DFT results

At the r2SCAN on HSE06 geometries level, a Cu-on-Ti substitution (Cu_Ti) in anatase TiO2 (charge 0, spin 3/2, about C2v symmetry, nucleus: Ti with 6 O at 1.88 to 1.98 Å, 3.75 Å from the atom with the most spin, mean of 2 alike) (remark: hardly checked against measurements for such a metal; a lower, rearranged state exists; in a test radical the isotropic part was over 25% off the all-electron value) shows a ⁴⁷Ti isotropic hyperfine coupling constant of -1.64 MHz and a dipolar hyperfine constant T for ⁴⁷Ti (A∥ = a_iso + 2T) of -0.38 MHz.